Computed values

formula, symmetry, system, theory, remark, result
rutile vanadium(IV) oxide, -, -, RPBE, -, density of electronic states g(E) within roughly 0.2 eV on either side of the Fermi level 0.513 states/eV per atom; spin polarization ratio near the Fermi energy 99.13 %; highest spin moment of any atom 1.075 Bohr magnetons
Hg3Li, -, "(0001) slab, thickness t ≈ 7 Å", AM05, doubtful, density of electronic states g(E) within roughly 0.2 eV on either side of the Fermi level 0.413 states/eV per atom
Co2YGe2 (100), "I4/mmm, tetragonal", 7.8 Å thick layer, DFT (PBE), -, density of electronic states g(E) within roughly 0.2 eV on either side of the Fermi level 0.836 states/eV per atom
L12 Cu3Pt (111), -, 8.6 Å thick layer, DFT (PBE), -, density of electronic states g(E) within roughly 0.2 eV on either side of the Fermi level 0.377 states/eV per atom